First-principles data

## (111) surface of silicon with one Cl atop every top-layer Si atom, etch step (*Si)3SiCl + H(g) → (*Si)2SiHCl + *Si• (H• breaking the Si-Si back bond), 1.15 nm² cell
transition-state theory on HSE06-D3(BJ)//r2SCAN+rVV10 with a ωB97M-V cluster correction results
remark: r2SCAN+rVV10 missed its lab check on barriers; semilocal DFT tends to lower or remove radicals' barriers; the saddle may be that of another motion
lg(r/s⁻¹) per free surface site at 25 °C, starting from the gas at a pressure of 1 Torr: -1.1
lg(r/s⁻¹) per free surface site at 250 °C, starting from the gas at a pressure of 1 Torr: 1.5
lg(r/s⁻¹) per free surface site at 600 °C, starting from the gas at a pressure of 1 Torr: 3.0

## α-cristobalite SiO₂(101) with a single-silanol density of 4.9 nm⁻², reaction O-Si(SiCl3)Cl2* + H2O2 → O-Si(SiCl3)Cl(OOH)* + HCl (co-reactant's ligand exchange; following O-H* + Si2Cl6 → O-Si(SiCl3)Cl2* + HCl; the grafted Si is bonded to one O of the surface; SiCl3 = trichlorosilyl), 1.63 nm² cell
transition-state theory on r2SCAN+rVV10 results
remark: this method missed its lab check on barriers
lg(r/s⁻¹) per vacant site for reaction from the gas phase at 100 °C and 1 Torr: -1.4
lg(r/s⁻¹) per vacant site for reaction from the gas phase at 200 °C and 1 Torr: -1.0
lg(r/s⁻¹) per vacant site for reaction from the gas phase at 300 °C and 1 Torr: -0.7
lg(r/s⁻¹) per vacant site for reaction from the gas phase at 400 °C and 1 Torr: -0.5
log10(k_f/s⁻¹) at 100 °C starting from the adsorbed pre-reaction complex: 1.2
log10(k_f/s⁻¹) at 200 °C starting from the adsorbed pre-reaction complex: 3.4

## bare Ge(100), with buckled dimers (p(2×2)), reaction N2H4 → NHNH2* + H* (dissociative adsorption), 1.28 nm² cell
transition-state theory on HSE06-D3(BJ)//r2SCAN+rVV10 results
remark: r2SCAN+rVV10 missed its lab check on barriers
log rate (base 10, s⁻¹ per free site) with the gas at 1 Torr as the initial state, at 400 °C: 1.8
lg(k/s⁻¹), adsorbed state → TS, at 100 °C: -3.9
lg(k/s⁻¹), adsorbed state → TS, at 200 °C: -0.5
lg(k/s⁻¹), adsorbed state → TS, at 300 °C: 1.7
lg(k/s⁻¹), adsorbed state → TS, at 400 °C: 3.3